Computed values

Formula & Space group & Method & Result \\
\hline
Ga6TeSe5 & No. 8 & SevenNet-l3i5+D3(BJ) (machine-learned potential) & modulus of rigidity (Hill average) 13.45 GPa; Young's modulus (Voigt–Reuss–Hill average) 34.84 GPa; Poisson's ratio from the Hill-averaged bulk and shear moduli 0.295 \\
Sc4InN5 & No. 71 & SevenNet-0+D3(BJ) (machine-learned potential) & modulus of rigidity (Hill average) 103.4 GPa; Young's modulus (Voigt–Reuss–Hill average) 263.2 GPa \\